Cs2HgFeBr6 (I4/mmm) by r2SCAN+U+rVV10 shifted to the HSE06 gap -> theoretical onset above band gap 0.46 eV, onset of direct absorption at 10 per μm 2.54 eV, direct absorption at 589 nm 0.00 per μm, efficiency of an ideal solar cell 0.5 μm thick by direct absorption 12.3 %
CaYCuTe3 (P21/m) by r2SCAN+rVV10 shifted to the HSE06 gap -> theoretical onset above band gap 0.92 eV, onset of direct absorption at 10 per μm 2.68 eV, direct absorption at 589 nm 1.4 per μm, efficiency of an ideal solar cell 0.5 μm thick by direct absorption 14.4 %